Calculated properties

When AgCuHgZnBr6 (P2221) is calculated with r2SCAN+rVV10, the density is 5.35 g/cm³, the energy above competing phases is 38 meV/atom and the cohesive energy is 2.45 eV/atom.

When GaIrSe<sub>3</sub> (Pnma) is calculated with r2SCAN+rVV10, the density is 6.92 g/cm³ and the cohesive energy is 4.26 eV/atom.

When rock-salt HgTe is calculated with r2SCAN+rVV10, the density is 9.87 g/cm³, the energy above competing phases is 94 meV/atom, the cohesive energy is 1.69 eV/atom and the states at Fermi level is 0.60 per eV per atom. As measured, HgTe (F-43m) has a density of 8.08 g/cm³ (single crystal, 298 K) and a cohesive energy of 1.6 eV per atom (298 K).

When Mg<sub>6</sub>SiO<sub>8</sub> (Fm-3m) is calculated with r2SCAN, the density is 3.50 g/cm³, the energy above competing phases is 45 meV/atom and the cohesive energy is 5.49 eV/atom.